Computed values

## BiGaF6 (R-3, #148), (11-20) slab, outermost layer F, subsurface 2 F
r2SCAN meta-GGA results
vertical relaxation of surface fluorine (negative towards the centre of the slab): -0.75 Å

## RbKS (Pnma, #62), Ba_{K} defect, in the growth that favours it most
r2SCAN+rVV10 with HSE06 band edges results
defect formation energy of the +1 charge state for EF at the valence band edge: -1.98 eV
defect formation energy of the 0 charge state for EF at the valence band edge: 1.35 eV

## rutile titanium dioxide (P42/mnm, #136), Co_{Ti} defect, in the growth that favours it most
r2SCAN with HSE06 band edges results
energy of defect formation with the Fermi level at the gap centre: 0.67 eV

## Sc2O3, H migration by the interstitial mechanism, bixbyite, charge +1
CCSD(T) embedded in RPA+ results
remark: this method missed its lab check
barrier to long-range migration in 3D: 0.98 eV